Crystal & Symmetry & Case & Functional & Result \\
\hline
LaPt$_2$AlSi & P4/nmm & neutral aluminum-on-platinum antisite (Al$_{\mathrm{Pt}}$) (5-fold site), 40-atom cell & r2SCAN meta-GGA & DOS within ~0.4 eV of E$_F$ 0.567 states/eV per atom \\
MnGaGe & P4/nmm & Co substituting for Mn, 1 in 8 & r2SCAN meta-GGA & DOS within ~0.4 eV of E$_F$ 0.435 states/eV per atom; spin polarization near the Fermi level -24.70 %; net magnetic moment of the simulation cell (spin only) 23.82 μB; largest on-site spin moment 3.430 μB \\